Computed values

Calculations on La₃Cu₂Sn₄ [C2/m, no. 12] with DFT (r2SCAN) yield a σ_abs/V for a small spherical nanoparticle in water at λ = 400–700 nm of 15 μm²/μm³ and a σ_abs/V for a small spherical nanoparticle in water at λ = 700–1350 nm of 5.1 μm²/μm³.
With DFT (r2SCAN), we obtain for Bi₂ZnPtO₆ [P2₁/c, no. 14] an average Bader volume of Bi of 17.4 Å3, an average Bader volume of Zn of 9.0 Å3, an average Bader volume of Pt of 12.4 Å3 and an average Bader volume of O of 11.8 Å3.
Calculations on ScAg₄In [P6/mmm, no. 191] with DFT (r2SCAN) yield an ε1 at 633 nm of -6.7 and an imaginary permittivity ε″ at 633 nm of 7.9.
With hybrid DFT (HSE06), we obtain for Ca₅Si₂As₆ [Pbam, no. 55] a calculated smallest direct band-gap energy Eg,dir of 0.54 eV, a calculated band-gap energy (incl. SOC) of 0.40 eV and a calculated smallest direct gap including spin–orbit coupling (SOC) of 0.50 eV.